DFT results

According to B3LYP-D4/C-PCM, the breaking of the Si-N bond by OH⁻(aq) in SiN_x modeled as the cluster Si(NH2)2(OH)-NHSiH3 (explicit solvation by 3 further H2O, 1 mol dm⁻³ etchant, by an associative mechanism) (remark: this method missed its lab check; ωB97M-V's Si-N barriers are far below those from measured etch rates) has a free-energy increase ΔG at 25 °C between the two states identified by ωB97M-V as setting the barrier of 77.9 kJ mol⁻¹.

At the scalar-relativistic r2SCAN level, a free pair of neutral barium and gold atoms (interaction energy as a fraction of the bare internuclear repulsion, lowest state identified) (remark: not checked against measurements) shows a ratio of the interatomic potential to the unscreened nuclear Coulomb repulsion at 0.4 Å of 0.0578, a ratio of the interatomic potential to the unscreened nuclear Coulomb repulsion at 0.45 Å of 0.0455, a ratio of the interatomic potential to the unscreened nuclear Coulomb repulsion at 0.5 Å of 0.0366, a ratio of the interatomic potential to the unscreened nuclear Coulomb repulsion at 0.6 Å of 0.0244, a ratio of the interatomic potential to the unscreened nuclear Coulomb repulsion at 0.7 Å of 0.0164 and a ratio of the interatomic potential to the unscreened nuclear Coulomb repulsion at 0.8 Å of 0.0114.

According to LAK on r2SCAN geometries, an In atom (bonded to 5 O; 2.55 Å from the defect) at an O vacancy holding two H (charge +2; as one H on metal and a hydroxyl; the missing O was bonded to 2 Ga and 1 Zn; nearest metals Ga at 1.8 Å, Zn at 2.0 Å, Ga at 2.7 Å, Zn at 3.1 Å and Zn at 3.6 Å) in amorphous InGaZnO4 with a low mass density of 5.24 g cm⁻³ (remark: such values missed their lab check, which had only other elements; a learned potential made the glass) has an indium-115 quadrupolar coupling C_Q of 270 MHz.

At the r2SCAN+rVV10 level, a single B adatom on Ru(0001) (remark: the program warned about an electronic state) shows an energy in the hcp hollow less that in the fcc hollow of -0.408 eV.